Simulation summary

We ran PET-OMAD-S (machine-learned potential) on Lu6MoO12 (space group R-3) (on the lattice of Sc6MoO12) and found that its K_0 is 207 GPa.
When Sc2Al3P3S3 (space group Pmm2, #25) is calculated with PET-OMat-S (machine-learned potential), the K_0 is 40 GPa.
When MgTi3Ru4 (space group R-3m, #166) (with the lattice vectors of MgTi3Fe4) is calculated with PBEsol, the K_0 is 341 GPa.
When C14H8Se2 (space group P21/c, #14) is calculated with PET-OMAD-S+D3(BJ) (machine-learned potential), the K_0 is 12 GPa.
We ran PET-OMat-S (machine-learned potential) on InScSe2 (space group P4/mmm) and found that its K_0 is 57 GPa.
When C4H14F2CoN2O6 (space group P21/c, #14) is calculated with PBEsol, the K_0 is 24 GPa.
When Ag2CuAl4 (space group R3m, #160) is calculated with EAM (force field) (remark: doubtful: it relaxed to a cell whose proportions differ from the given one's by over 8%), the K_0 is 106 GPa.
We ran PET-OMat-S (machine-learned potential) on Sr2Rh2Ni (space group Immm, #71) and found that its K_0 is 66 GPa.
We ran PBEsol on TiNb2AlC2 (space group P63/mmc, #194) (with the lattice vectors of TiMo2AlC2) and found that its K_0 is 278 GPa.
When Zr3Pt2Si4 (space group C2/m, #12) is calculated with PET-OMat-S (machine-learned potential), the K_0 is 160 GPa.
When HfCuGeSi (space group P4/nmm) is calculated with MACE-MPA-0 (machine-learned potential), the K_0 is 125 GPa.
We ran PBEsol on Sr5PbS6 (space group P-31m) and found that its K_0 is 53 GPa.